[r2SCAN+rVV10] a-HfSiO4, reaction Hf-O + HCl → Hf-Cl + H-O of one molecule with one Hf-O bond, one typical reaction site, bond length 2.11 Å, first shell of the attacked Hf: 6 O, of the leaving O: 1 Si and 2 Hf at 92° and 135° to the bond (remark: barely checked against measurements; a learned potential made the glass; probably about 0.2 eV too low, to judge by coupled cluster on molecules; the search is unsure in glasses with a metal; the attacked bond doesn't fully break): transition-state energy (relative to the free gas and the empty glass) = 1.01 eV, activation barrier (from the molecule's lowest state beside the bond) = 0.06 eV